Within HISS, interstitial O near the interface of SiO2 on Si0.5Ge0.5(001) strained to Si (1.9 Å into the amorphous SiO2 from interface 1, bonded to 2 Si at charge 0) (remark: one site in one model; shallow levels aren't counted) is found to have an equilibrium defect charge state across the full band gap of Si0.5Ge0.5 of 0.00 e.